Simulation summary

| compound | symmetry | case | method | density of electronic states g(E) within roughly 0.2 eV on either side of the Fermi level [states/eV per atom] | total energy per atom referenced to zero strain [meV/atom] | ⟨σ∥⟩ (tension positive) [GPa] |
|---|---|---|---|---|---|---|
| YPd₂Al | P6₃/mmc | (0001) biaxial strain, ε = -1% | HSE06 | 0.444 | 2.110 | -1.898 |